Simulation summary

AsS (arsenic(II) sulfide) (C2/c, monoclinic) | HSE06+D3(BJ) | calculated VBM–CBM gap: 2.11 eV; vs measured: AsS (realgar, P21/c): optical gap 2.4 eV (photoconductivity)
intermetallic SrMnSn (P4/nmm, tetragonal), at 1 GPa | GAM | calculated VBM–CBM gap: 0.00 eV